Calculated properties

Crystal & Space group & System & Functional & Remark & Result \\
\hline
the gas-phase ion-pair formation e⁻ + BBr2 → BBr⁺ + Br⁻ + e⁻ & - & - & ωB97M-V//ωB97X-D3(BJ) & not checked against measurements & thermochemical threshold energy at 0 K 9.08 eV \\
a-HfO2 with a surface OH coverage of 6.7 per nm² & - & reaction HfCl4 → HfCl3* + Cl* at a full inhibitor layer of butylphosphonic acid (bound by BuPO3H2 + OH* → PC4H10O3* + H2O; 3.3 per nm²), less one molecule per cell,, 1.19 nm² supercell & rev-vdW-DF2//r²SCAN+rVV10 & not checked against measurements; one patch of a glass that a learned potential made & reaction energy (from the separated reactants to the adsorbed products) -1.59 eV \\
S adatom on free-standing monolayer 2H-WS2 & - & - & dielectric-dependent range-separated hybrid r²SCAN & such values missed their lab check & transition level above valence band (0/-1) 2.98 eV; transition level below conduction band (0/-1) -0.05 eV; transition level relative to the vacuum level (0/-1) -3.45 eV \\
O_i defect in amorphous In-Ga oxide, cation ratio In:Ga = 2:1 & - & site forming a peroxide in charge state 0, one O bonded to Ga (1.90 Å) and In (2.28 Å), the other to Ga (1.89 Å) and In (2.48 Å), Fermi level at the CBM, relative to ½O2 & HISS & a learned potential made the glass; not checked against measurements, and a related check on crystals missed; a single hole may be bound too weakly; one site in one model; a lower form of another sort isn't counted & formation energy (charge -1) 0.17 eV \\
amorphous Al2O3 with 7.2 OH per nm² & - & reaction OH* + MeSO3H → O3SMe* + H2O (MeSO3H = methanesulfonic acid), 1.11 nm² cell, gas at 10 Pa & transition-state theory on ωB97M-V//r²SCAN+rVV10 & r2SCAN+rVV10 missed its lab check on sticking probabilities; an upper limit; no saddle was found; one patch of a glass that a learned potential made; the slab has a lower form; with estimated vibrations & log10 of the net rate per site in s⁻¹, ignoring competing reactions (150 °C) 4.4; log10 of the net rate per site in s⁻¹, ignoring competing reactions (250 °C) 4.4; log10 of the net rate per site in s⁻¹, ignoring competing reactions (350 °C) 4.3; log10 of the net rate per site in s⁻¹, ignoring competing reactions (450 °C) 4.3 \\
(C_O + H) near the a-SiO2/a-InGaZnO4 interface (model 2) & - & at a depth of 1.7 Å in amorphous SiO2 from interface 1 & TASK & one site in one model; the passivant doesn't stay bonded at the defect; includes a wider rearrangement of the stack; an unsure charge correction; the same calculation in HSE06 missed its lab check & transition level above valence band of amorphous InGaZnO4 (+4/+3) 0.22 eV \\
β-Ga2O3 & - & Fe substitutional on Ga paired with the H interstitial, charge +1, spin 5/2, on the Ga site with 6 O at a mean 2.00 Å, about Cs symmetry, nucleus: O with 1 H at 1.05 Å, 2 Ga at 1.93 Å and 1 Fe at 2.16 Å, 2.16 Å from the atom with the most spin & HSE06 & - & isotropic ¹⁷O hyperfine coupling a -9.72 MHz; axial ¹⁷O hyperfine coupling b (A∥ = a + 2b) -2.12 MHz; quadrupole coupling eQVzz/h of ¹⁷O 2.01 MHz; field-gradient asymmetry η 0.84; net spin on the atom (in its Voronoi cell) 0.048 electrons; net s spin on the atom (in its PAW sphere) 0.006 electrons \\
otherwise H-covered 4H-SiC(11-20) & - & reaction H2O(g) → OH* + H* (dissociative adsorption; OH goes to the Si atom and H to the C atom) at two bonded surface atoms (bare Si and bare C), 1.07 nm² cell & ωB97M-V//r²SCAN+rVV10 & r2SCAN+rVV10 missed its lab check on barriers & activation barrier (from the adsorbed state) 0.19 eV; transition-state energy (relative to the separated reactants) -0.92 eV; reverse barrier 3.16 eV \\
gas-phase dissociation Si(tBu)Cl3 → SiCl3 + tBu & - & - & B2GP-PLYP-D3(BJ)//ωB97X-D3(BJ) & not checked against measurements & bond dissociation energy at 0 K 3.64 eV \\
N(CH3)2* + H2O* → HN(CH3)2* + OH* on Mo(111) & - & - & rev-vdW-DF2 & - & O-H distance in the transition state (breaking bond) 1.14 Å; N-H distance in the transition state (forming bond) 1.41 Å; magnitude of the transition state's imaginary frequency (rigid slab) 479 cm-1; net Bader charge on the adsorbate in the transition state -0.63 e; zero-point correction to the forward barrier -0.07 eV \\
Al2O3/Al0.25Ga0.75N(0001) interface & - & N atom (bonded to 2 Al at 1.90 to 1.92 Å and 2 Ga at 1.96 to 1.97 Å; 6.1 Å into the Al0.25Ga0.75N from the interface at the N face (000-1) of Al0.25Ga0.75N) in a stack & HSE06 & one small model of the interface; the glass has partly ordered & intrinsic-atomic-orbital (IAO) charge of N (ground state) -0.96 e \\
SiHCl3 adsorbed at the bare (101) facet of anatase-phase TiO2 & - & molecular adsorption, coverage 0.86 nm⁻² & HSE06-D3//r²SCAN+rVV10 & not checked against measurements; at best metastable, as a reacted form is lower in r2SCAN+rVV10 & adsorption energy (negative if bound) -0.85 eV \\
gaseous CH3CHCH2 & - & 10 Pa in 100 Pa of N2 & unimolecular rate theory on CCSD(T)//PBE0-D3(BJ) & the same calculation in ωB97M-V missed its lab check on main-group rates; faster routes may be missing; the program warned about an electronic state & log10 of an upper bound on the total one-step unimolecular decomposition rate in s⁻¹ (100 °C) -35.1; log10 of an upper bound on the total one-step unimolecular decomposition rate in s⁻¹ (200 °C) -24.2; log10 of an upper bound on the total one-step unimolecular decomposition rate in s⁻¹ (300 °C) -17.1; log10 of an upper bound on the total one-step unimolecular decomposition rate in s⁻¹ (400 °C) -12.1; temperature at which an upper bound on the total one-step unimolecular decomposition rate reaches 0.01 s⁻¹ 770 °C \\
amorphous WO3 with 4.1 OH per nm² (a model of tungsten's native oxide) & - & MoO2Cl2 adsorbed on a full inhibitor layer of bis(dimethylamino)dimethylsilane (bound by SiMe2(NMe2)2 + 2 H* → SiC4H13N* + C2H7N; 2.0 per nm²), 1.46 nm² cell & ωB97M-V//r²SCAN+rVV10 & not checked against measurements; one patch of a glass that a learned potential made; other bonds change too & molecular adsorption energy (negative if bound) -0.92 eV \\
first saddle point on the reaction path for In–O bond rupture by HF in water-solvated In(OH)2(H2O)-OIn(OH)2(H2O) (cluster model for In2O3) & - & 3 further explicit waters, etchant at 1 mol/L, a path on which the metal first binds the new group; at this point: In-F forms & B3LYP-D4/C-PCM & - & In-O distance (bond to the leaving group) 2.129 Å; magnitude of the imaginary frequency 92 cm-1; In-F distance (forming bond) 2.847 Å; angle between the forming bond and the bond to the leaving group 86 degrees \\
uncovered Rh(111) surface & - & reaction HfCl4 → HfCl3* + Cl* (dissociative adsorption), 0.99 nm² surface cell & rev-vdW-DF2//r²SCAN+rVV10 & not checked against measurements; its electronic state is in doubt; r2SCAN+rVV10's magnetism here may be an artefact & adsorption energy before reaction (negative if bound) -2.13 eV; reaction energy (from the separated reactants to the product) -1.99 eV; reaction energy (from the separated reactants to the product, at the best site found) -2.08 eV \\
the gas-phase dissociative electron attachment e⁻ + GaCl(NH2) → GaCl⁻ + NH2 & - & - & r²SCAN-D4//ωB97X-D3(BJ) & not checked against measurements & thermochemical threshold energy at 0 K 1.09 eV \\
missing O atom near the interface of an Al2O3 film on GaN(0001) & - & amorphous Al2O3 side of interface 1, 0.8 Å in, GaN Ga face (0001), bonded to 2 Al + 1 Ga & TASK & one site in one model; a metastable level in HSE06; the same calculation in HSE06 missed its lab check & transition level above valence band of GaN (+1/0) 1.38 eV \\
gas-phase silylation RuCp2 + SiH4 → Ru(SiH3)Cp + CpH & - & - & transition-state theory with Eckart tunneling on PW6B95-D3(BJ)//ωB97X-D3(BJ) & not checked against measurements; in ωB97M-V at 300 °C it's limited by the products' separation, so only an upper bound & log10 of the rate constant in cm³ molecule⁻¹ s⁻¹ (100 °C, high-pressure limit) -51.9; log10 of the rate constant in cm³ molecule⁻¹ s⁻¹ (200 °C, high-pressure limit) -42.0; log10 of the rate constant in cm³ molecule⁻¹ s⁻¹ (300 °C, high-pressure limit) -35.6; log10 of the rate constant in cm³ molecule⁻¹ s⁻¹ (400 °C, high-pressure limit) -31.1 \\
Si-terminated MnP-type RhSi(011) with one Si atom replaced by Sn at a depth of 4.2 Å & - & b < a < c setting & BEEF-vdW on rescaled rev-vdW-DF2 geometries & the same calculation in rev-vdW-DF2 missed its lab check on pure metals & substitution energy (Sn taken from solid α-Sn, Si returned to solid Si) 1.62 eV \\
rearranged form of amorphous SiO2 with F & - & one impact of a neutral 5 eV F atom, incident along the normal, aimed at a point 0.1 Å from the highest Si atom, on a line that passes 0.89 Å from F 0.8 Å above the top and 0.10 Å from Si 0.4 Å below the top, slab at 0 K, depths below the host's highest atom, negative above it & r²SCAN molecular dynamics & one trajectory, not a mean; a learned potential made the glass & kinetic energy of the slab (at 1.3 fs) 0.00 eV; kinetic energy of the slab (at 10.1 fs) 0.00 eV; kinetic energy of the slab (at 19 fs) 0.04 eV; kinetic energy of the slab (at 24.8 fs) 0.64 eV; kinetic energy of the slab (at 32.3 fs) 2.46 eV; kinetic energy of the slab (at 47 fs) 2.39 eV \\
La,Sc-codoped polar orthorhombic (Pca2_1) Hf0.5Zr0.5O2 with La on 3.12% and Sc on 3.12% of the cation sites and compensating vacancies on 1.56% of the O sites & - & zero external stress, random alloy modelled by one Hf15Zr15LaScO63 SQS & HSE06 & not checked against measurements & lattice constant a 5.264 Å; lattice constant b 5.054 Å; lattice constant c 5.095 Å \\
pair of neutral V and As atoms in vacuum & - & state: lowest found, energy reference: free atoms & scalar-relativistic CCSD(T) & not checked against measurements & interaction energy (0.25 Å apart) 8149.1 eV; interaction energy (0.3 Å apart) 5299.6 eV; interaction energy (0.35 Å apart) 3651.9 eV; interaction energy (0.4 Å apart) 2563.1 eV; interaction energy (0.45 Å apart) 1777.6 eV; interaction energy (0.5 Å apart) 1265.5 eV \\
thermal ALD of TiSi2 on Si-terminated C54-TiSi2(111) from Ti(N(CH3)2)3Cp, then SiH4 & - & doses: 10 Pa for 2 s then 100 Pa for 10 s, with 5 s purges & a mean-field microkinetic model on r²SCAN+rVV10//rev-vdW-DF2 (worse than guessing on published processes) & this model missed its lab check; the model has no sink for the precursor's carbon, so any that stays limits growth; saturation is unsure, as dense layers rebuild the surface; no growth of TiSi2, with solid SiC favoured; that may be false, as this functional puts deposition too far uphill & net Si growth per cycle (100 °C) 0.00 atoms/nm²; net Ti growth per cycle (100 °C) 0.00 atoms/nm²; net Si growth per cycle (200 °C) 0.00 atoms/nm²; net Ti growth per cycle (200 °C) 0.00 atoms/nm²; net Si growth per cycle (300 °C) 0.00 atoms/nm²; net Ti growth per cycle (300 °C) 0.00 atoms/nm² \\
In-doped antipolar orthorhombic Pbca Hf0.5Zr0.5O2 with 12.5% In on the cation sites and 3.12% charge-compensating O vacancies on the O sites & - & zero external stress, random alloy modelled by one Hf14Zr14In4O62 SQS & LDA & not checked against measurements & shortest edge of the pseudocubic cell 5.006 Å; middle edge of the pseudocubic cell 5.025 Å; longest edge of the pseudocubic cell 5.189 Å \\
InSb & F-43m & intrinsic stacking fault on (111), under 3% tensile strain along the plane's normal, counting the work against that constant stress & PBEsol on r²SCAN geometries & not checked against measurements & fault energy 29.5 mJ/m² \\
Pca2₁ Hf0.5Zr0.5O2 with 9.38% Mn on cation sites, compensated by vacancies on 4.69% of O sites & - & zero external stress, random alloy modelled by one Zr15Hf14Mn3O61 SQS & r²SCAN & not checked against measurements & lattice constant a 5.230 Å; lattice constant b 5.060 Å; lattice constant c 5.091 Å \\
Si(100)-(2×1), with one F on each dimer atom & - & etch step F2(g) → F (on a further Si and a further Si) + F (on the site's own Si), with the surface's Si-Si parted (the first reaction of F2 near the Si-Si dimer bond of (*Si)2(*SiF)SiF; biaxially strained by +2%), 1.23 nm² cell & HSE06-D3(BJ)//r²SCAN+rVV10 & not checked against measurements & adsorption energy before reaction (negative if bound) -0.05 eV; reaction energy (from the separated reactants to the product) -6.44 eV \\
reaction Ru(CH3C(O)CHC(CH2)O)(acac)(CO)2* → Ru(acac)(CO)2* + CH3C(O)CHC(CH2)O* on Ru(0001) & - & acac: acetylacetonate & harmonic transition-state theory on RPBE//rev-vdW-DF2 & no saddle, as the path falls straight to the products & log10 of the forward rate constant in s⁻¹ (200 °C) 5.7; log10 of the forward rate constant in s⁻¹ (300 °C) 6.7; log10 of the forward rate constant in s⁻¹ (400 °C) 7.5; log10 of the backward rate constant in s⁻¹ (300 °C, per site at unit coverages) 3.1 \\
polar orthorhombic (Pca21) Hf0.5Zr0.5O2 with Y on 12.5% of the cation sites, Ti on 6.25% of the cation sites and compensating vacancies on 3.12% of the O sites & - & stress-free, one quasi-random Hf13Zr13Y4Ti2O62 cell & r²SCAN+rVV10 & - & mean Born effective charge of Y 4.02 e; mean Born effective charge of Hf 5.22 e; mean Born effective charge of Zr 5.27 e; mean Born effective charge of Ti 4.86 e; mean Born effective charge of O -2.62 e \\
a-SiO2 with one OH per six Si and one extra Na atom & - & +1 charge state, Fermi level at the middle of the gap, averaged over supercells using the most stable site in each & PBEsol on r²SCAN geometries & not checked against measurements; the glass is a bond-switching model & solution energy (against bulk Na) -1.99 eV; solution energy (against a free Na atom) -3.15 eV \\
transition state for diffusion of N into the Si-terminated tetragonal MoSi2(112) surface & - & 1.2 nitrogen atoms nm⁻², on the path linking the energetically preferred surface and subsurface (to 2.15 Å depth) positions & rev-vdW-DF2 & - & largest displacement of a host atom 0.55 Å; strain energy of the host lattice 1.00 eV \\